Simulation summary

rigid-ion Morse (force field) run on Ca2TiO4 (space group P4122, tetragonal) finished: lowest optical-branch frequency at the BZ center (negative for an imaginary mode) = 105.3 cm-1
PET-MAD-S 1.6 (machine-learned potential) run on Sr2Pd3AuBi4 (space group P-4m2, tetragonal) finished: lowest optical-branch frequency at the BZ center (negative for an imaginary mode) = -37.32 cm-1
LDA run on carbonyl sulphide (space group R3m, rhombohedral), P = 1 GPa finished: lowest optical-branch frequency at the BZ center (negative for an imaginary mode) = 137.7 cm-1
PBEsol run on Al2TaC2 (space group C2/c, monoclinic) finished: lowest optical-branch frequency at the BZ center (negative for an imaginary mode) = 103.2 cm-1